DFT results

[r2SCAN] ScHf₃N₄ (Pm-3m): density ρ = 11.52 g/cm³, signed distance to the hull of all other phases (positive above) = 7 meV atom⁻¹, cohesion energy = 7.34 eV per atom, DOS at EF = 0.25 per eV per atom